crystal  space group  system  theory  remark  CBM effective mass [m_0]
Mg₃SSeTe  Imm2  -  LAK  -  0.29
ordered CsPbCl₁.₅I₁.₅  Pmm2  under 1.5 GPa  GGA-PBE  -  0.24
ordered Ge₀.₂Si₀.₈C  I-4  -  GLLB-SC  doubtful  0.31
orthorhombic La₂Ti₂O₇  Cmc2₁  applied [010]–[100] shear of +2.4%  r2SCAN+SOC  -  1.57